Computed values

Crystal	Symmetry	System	Functional	Remark	Result
Ca3MnNiO6	R-3c	-	DFT-r2SCAN	-	net spin moment 0.09 μ_B/atom
MoReS$_4$	#187	-	DFT (LDA)	-	mean density of states in a window of roughly ±0.2 eV centred on E$_F$ 0.526 states/eV per atom; maximum atom-resolved spin moment 0.000 μB
Sn$_3$Si$_7$	#160	-	PET-OMAD-S (machine-learned potential)	-	cell volume per atom 24.0 Å³/atom
OsGe	#198	-	DFT-PBEsol	-	heat of formation 0.07 eV atom⁻¹
Zn6SSe5	Cm	-	DFT-PBEsol	-	calculated smallest direct gap 1.239 eV
CrCl$_3$	-	ultrathin sheet, strained +2% along both in-plane axes	DFT-PBEsol	without LO-TO splitting	highest phonon wavenumber at q = 0 (without LO–TO splitting) 370 cm-1
CdZnO$_2$	#160	-1% (11$\bar{2}$0) biaxial strain	SevenNet-l3i5+D3(BJ) (machine-learned potential)	-	cell volume per atom 14.2 Å³/atom
InAl$_4$BN$_6$	#156	-	DFT (LDA)	-	lattice parameter a 3.076 Å; length of lattice vector c 15.05 Å; density ρ 4.276 g/cm^3; mean nearest-neighbour (NN) spacing 1.816 Å
Hf$_2$Te$_2$P	-	ultrathin sheet, using the Ti$_2$Te$_2$P cell parameters	DFT-r2SCAN	-	mean density of states in a window of roughly ±0.2 eV centred on E$_F$ 0.362 states/eV per atom
InBAsSb	#25	-	LAK	doubtful: it includes the strain energy of another functional's geometry	heat of formation 0.26 eV atom⁻¹
LiNiSi$_4$	#140	-	DFT-PBE	-	lattice parameter a 5.661 Å; length of lattice vector c 9.945 Å
SiGe	P3m1	-	DFT-PBEsol	-	Debye characteristic temperature from elastic data 451.9 K
Be$_4$CuAl	#216	-	vdW-DF2	-	mean density of states in a window of roughly ±0.2 eV centred on E$_F$ 0.133 states/eV per atom
14H-SiC	#156	uniaxially strained by +1.6% along [11$\bar{2}$0], zero transverse strain	DFT-PBEsol	-	mean nearest-neighbour (NN) spacing 1.892 Å; shortest Si–neighbor distance in the first coordination shell 1.891 Å; distance from silicon to the furthest atom in its first coordination sphere 1.903 Å
GdNi$_2$Ga$_2$Al	#191	-	PBE+U	-	net spin moment 0.41 μ_B/atom
InGa$_3$P$_4$	#160	+3% (0001) biaxial strain	DFT-PBEsol	-	cell volume per atom 22.3 Å³/atom
κ-Fe$_3$AlC	-	-	DFT-PBEsol	doubtful	elastic tensor component C$_{11}$ 488.6 GPa; elastic tensor component C$_{12}$ 111.5 GPa; Poisson's ratio (Voigt–Reuss–Hill average) 0.307; aggregate compressional wave velocity V$_P$ 7.554 km s⁻¹
ZnSnN2	R3m	on the lattice of ZnGeN2	DFT-r2SCAN	without LO-TO splitting	highest phonon wavenumber at q = 0 (without LO–TO splitting) 753 cm-1
Cs$_3$BrI$_2$	#12	-	AM05	-	calculated smallest direct gap 3.854 eV
HfSiC$_2$	#186	-	DFT-PBE	-	heat of formation -0.06 eV atom⁻¹
Nb5CN4	R-3m	-	PET-MAD-S 1.6 (machine-learned potential)	-	heat of formation -1.06 eV atom⁻¹
HfMoN2	P-6m2	-	SCAN	-	heat of formation -1.02 eV atom⁻¹
InAlSb2	P3m1	-	DFT-PBE	-	cell volume per atom 33.2 Å³/atom
RhAuPb$_4$	#97	-	DFT (LDA)	-	mean density of states in a window of roughly ±0.2 eV centred on E$_F$ 0.517 states/eV per atom